Simulation summary

tetragonal (P42/nmc) phase of Hf0.5Zr0.5O2 doped with Sc on 12.5% of cation sites, with 3.12% of the O sites vacant for charge compensation, clamped to the polar phase's (001) plane at -2% biaxial strain, in its own lowest orientation, one quasi-random Hf14Zr14Sc4O62 cell by r2SCAN+rVV10 -> Born effective charge Z* of Sc (average) 3.92 e, Born effective charge Z* of Hf (average) 5.27 e, Born effective charge Z* of Zr (average) 5.37 e, Born effective charge Z* of O (average) -2.66 e